DFT results

A nearest-neighbor Fᵢ–Cl_O pair in m-zirconia (charge +2, on the O site with 3 Zr at 2.05 to 2.16 Å, atom: Zr with 6 O at 2.04 to 2.38 Å, 1 F at 2.38 Å and 1 Cl at 2.47 Å, 2.4 Å from the defect) was studied in r2SCAN ΔSCF (remark: such values missed their lab check, which had only other elements), where its Zr 3d core-level binding energy shift from the defect-free crystal equals 0.67 eV, its initial-state Zr 3d binding-energy shift with respect to the pristine crystal equals 0.72 eV and its ΔEB(Zr 3d) due to final-state effects (vs. the pristine host) equals -0.05 eV.